Computed values

At the r²SCAN+U level, the WAlO₄(111) surface [P2₁/c] shows a valence band maximum below the vacuum level of 6.0 eV.
According to DFT-r2SCAN, the HfAgYSe₄(110) surface [P4₁22] has a valence band maximum below the vacuum level of 5.7 eV.
At the DFT-r2SCAN level, the Ba₃GeO₅(101) surface [I4/mcm] shows a valence band maximum below the vacuum level of 4.3 eV.
At the r²SCAN+U+rVV10 level, the TiVO₅H(010) surface [P2₁/c] shows a valence band maximum below the vacuum level of 7.5 eV.
At the r²SCAN+U+rVV10 level, the copper molybdate(001) surface [Imma] shows a valence band maximum below the vacuum level of 8.7 eV.
At the DFT-r2SCAN level, the Bi₃K₄SbO₁₂(111) surface [P-1] shows a valence band maximum below the vacuum level of 4.5 eV.
At the r²SCAN+rVV10 level, the Sn₂HfNa₆S₉(30-1) surface [C2/m] shows a valence band maximum below the vacuum level of 5.6 eV.
At the r²SCAN+rVV10 level, the (010) surface of ScInSe3 [Cmc21] shows a valence band maximum below the vacuum level of 6.5 eV.
According to DFT-r2SCAN, the AlAc₃O₆(110) surface [Cmc2₁] has a valence band maximum below the vacuum level of 4.4 eV.
At the DFT-r2SCAN level, the Sr₂PI(0001) surface [R-3m] shows a valence band maximum below the vacuum level of 4.9 eV.
At the r²SCAN+U+rVV10 level, the CuMgO₄H₄(001) surface [P-1] shows a valence band maximum below the vacuum level of 4.4 eV.
According to r²SCAN+rVV10, the (001) surface of Hg3Zn3Se4S2 [C2] has a valence band maximum below the vacuum level of 5.3 eV.
At the DFT-r2SCAN level, the GaBeAsTe(11-20) surface [R3m] shows a valence band maximum below the vacuum level of 5.3 eV.
At the DFT-r2SCAN level, the GaCsOF₂(010) surface [Pbcm] shows a valence band maximum below the vacuum level of 6.3 eV.
At the r²SCAN+rVV10 level, the Bi₄TiBa₄(110) surface [P-42₁c] shows a valence band maximum below the vacuum level of 3.1 eV.
According to DFT-r2SCAN, the (001) surface of BaV2O6 [C222] has a valence band maximum below the vacuum level of 5.6 eV.
At the DFT-r2SCAN level, the BiP₉(011) surface [P2₁/c] shows a valence band maximum below the vacuum level of 5.5 eV.
According to DFT-r2SCAN, the (001) surface of Sr5Cr2O7 [Immm] has a valence band maximum below the vacuum level of 2.1 eV.
At the DFT-r2SCAN level, the ScAsO₃(001) surface [Pnma] shows a valence band maximum below the vacuum level of 6.0 eV.
According to r²SCAN+U+rVV10, the WSiO₅(001) surface [P4/n] has a valence band maximum below the vacuum level of 8.9 eV.
According to DFT-r2SCAN, the Na₃LaO₆(100) surface [P2₁3] has a valence band maximum below the vacuum level of 3.9 eV.
At the r²SCAN+D4 level, the ordered Ge₀.₅Si₀.₅Se₂(100) surface [P2₁] shows a valence band maximum below the vacuum level of 6.1 eV.
According to r²SCAN+rVV10, the (001) surface of TlCuSc2S4 [P2/m] has a valence band maximum below the vacuum level of 4.0 eV.
According to DFT-r2SCAN, the scandium aluminate(11-20) surface [P6₃cm] has a valence band maximum below the vacuum level of 6.5 eV.